Computed values

[HISS] a Si dangling bond (backed by three N) with P in place of the Si near the interface of SiO2 on Si3N4, 6.8 Å into the amorphous Si3N4 from interface 1 (remark: one site in one model; shallow levels aren't counted): stable charge with the Fermi level at the VBM of amorphous Si3N4 = 2 e, stable charge with the Fermi level at the CBM of amorphous Si3N4 = -2 e